Calculated properties

Within binary-encounter-Bethe (BEB) theory on Hartree-Fock orbitals with an ωB97M-V threshold, gaseous SnH2(py) (name: dihydrido(pyridine)tin) (remark: not checked against measurements) is found to have a total electron-impact ionization cross section at 50 eV of 16.7 Å², a total electron-impact ionization cross section at 70 eV of 17.1 Å², a total electron-impact ionization cross section at 100 eV of 16.2 Å², a total electron-impact ionization cross section at 200 eV of 12.5 Å², a total electron-impact ionization cross section at 500 eV of 7.18 Å² and a total electron-impact ionization cross section at 1000 eV of 4.32 Å². Within binary-encounter-Bethe (BEB) theory on Hartree-Fock orbitals with an ωB97M-V threshold, gaseous Ge(hmds) (name: (bis(trimethylsilyl)amido)germanium) (remark: not checked against measurements) is found to have a total electron-impact ionization cross section at 50 eV of 28.0 Å², a total electron-impact ionization cross section at 70 eV of 29.1 Å², a total electron-impact ionization cross section at 100 eV of 27.8 Å², a total electron-impact ionization cross section at 200 eV of 21.5 Å², a total electron-impact ionization cross section at 500 eV of 12.3 Å² and a total electron-impact ionization cross section at 1000 eV of 7.38 Å².